DFT results

crystal, space group, system, observed, method, remark, result
monoclinic Pd₅Si₂, C2/c, pressure: 8 GPa, -, MACE-MPA-0 (machine-learned potential), -, cell volume per atom 14 Å3/atom
C6H4ClNO, P21, -, -, r²SCAN+D4, -, hole effective mass m_h* harmonically averaged over directions 3.275 m0
TiSHCl, R3m, "+1.6% biaxial strain in the (0001) plane, other dimensions held", -, LDA, -, average electron effective mass 1.38 m0
Pb4AsSbBr2, P2/m, -, -, HSE06, doubtful: it includes the strain energy of another functional's geometry, E_f -0.4 eV/atom
delta′-NTi₂, -, "(110) biaxial strain, ε = +0.75%", -, PBEsol, -, density of states N(E) averaged over approximately E_F ± 0.2 eV 0.412 states/eV per atom; strain energy E_s 1.191 meV atom⁻¹; average in-plane stress (σ_xx + σ_yy)/2 (tensile > 0) 2.211 GPa
tetragonal Ni₄Si₆Y, I-42m, -, -, rSCAN, -, density of states N(E) averaged over approximately E_F ± 0.4 eV 0.373 states/eV per atom
triclinic CdMgO₅Zn₃, P1, -, -, HSE06, -, cell volume per atom 13 Å3/atom
orthorhombic Co₃Mo₃Ru₂, Pmm2, -, -, PBEsol, -, lowest Γ-point phonon frequency excluding acoustic modes (imaginary reported as negative) 78.31 cm-1
trigonal H₆LiMnTl₂, P-3m1, cell parameters taken from Cs₂LiMnH₆, -, PBEsol, -, density of states N(E) averaged over approximately E_F ± 0.2 eV 0.383 states/eV per atom; DOS spin polarization near E_F -82.07 %; highest spin magnetic moment among all atomic sites 2.278 μB; local orbital moment on the most magnetic species 0.006 μB
monoclinic ordered GeS₀.₂₅Se₀.₇₅, Pm, under uniaxial strain of +2% in the [010] direction, -, LDA, doubtful, hole effective mass m_h* harmonically averaged over directions 0.651 m0
monoclinic HgMg₂Se₂Te, Cm, -, -, optB88-vdW, doubtful, hole effective mass m_h* harmonically averaged over directions 0.330 m0
Nb3ZrSi2Sn2, P-6m2, -, -, PBEsol, without LO-TO splitting, highest-frequency Γ mode without LO–TO splitting 423 cm-1
triclinic C₂Ca, P-1, starting from P-1 structure 2, "C2Ca (C11, I4/mmm): formation enthalpy -59.8 kJ/mol (298 K)", r2SCAN, doubtful: it includes the strain energy of another functional's geometry, E_f -0.2 eV/atom
rhombohedral ordered W₀.₅Mo₀.₅O₃, R3m, "(0001) biaxial strain, ε = -0.5%", -, HSE06, -, strain perpendicular to the (0001) plane 0.444 %
C4H6I2N2Zn, Cmcm, at 8 GPa, -, HSE06+D3, -, calculated smallest direct gap 4.123 eV
triclinic As₄GeHg₂Si, P1, -, -, r2SCAN, doubtful: it includes the strain energy of another functional's geometry, E_f 0.1 eV/atom